r2SCAN meta-GGA run on Sn2CaS5 (space group P-1, triclinic) finished: volume = 24.6 Å³/atom
MEAM (force field) run on Mn3Fe3Co (space group R3m) (remark: not the ground state) finished: volume = 11.9 Å³/atom
r2SCAN meta-GGA run on FePtO2 (space group R-3m, rhombohedral) finished: volume = 11.5 Å³/atom
r2SCAN+rVV10 run on TlBeSbCl6 (space group P3, trigonal) finished: volume = 27.2 Å³/atom
r2SCAN meta-GGA run on Zn2Hg2STe3 (space group Cm) finished: volume = 29.6 Å³/atom
r2SCAN meta-GGA run on iron indium selenide (FeIn2Se4) (space group I-42m, tetragonal) finished: volume = 27.9 Å³/atom
PET-MAD-S 1.6 (machine-learned potential) run on InHg2AgSe2S2 (space group Fmm2, orthorhombic) finished: volume = 27.0 Å³/atom
r2SCAN meta-GGA run on AuCuIr6Y8 (space group I4/mmm, tetragonal) finished: volume = 20.5 Å³/atom
MACE-MPA-0 (machine-learned potential) run on SnCo3Nb2 (space group P63/mmc, hexagonal) finished: volume = 14.5 Å³/atom
PET-MAD-S 1.6 (machine-learned potential) run on InHg2AgSe3S (space group Cm, monoclinic) finished: volume = 27.9 Å³/atom
SevenNet-l3i5 (machine-learned potential) run on FeSi4P4 (space group P1, triclinic) finished: volume = 16.0 Å³/atom
r2SCAN meta-GGA run on ZnMg2O3 (space group Cmmm, orthorhombic) finished: volume = 9.4 Å³/atom